First-principles data

Ca2Ag [I4/mmm]; DFT-r2SCAN; resistivity times mean free path, ρλ (in the basal plane) 13.36 10⁻¹⁶ Ω m²; resistivity times mean free path, ρλ (along c) 13.67 10⁻¹⁶ Ω m²